First-principles data

With B3LYP-D4/C-PCM with no outer waters, we obtain for the aqueous species MgF(H2O)5⁺ (octahedral structure, 2S + 1 = 1) a bond length d(Mg-F) of 1.891 Å, a shortest Mg–O(aqua) bond length of 2.114 Å and a longest Mg–O(H2O) bond of 2.125 Å.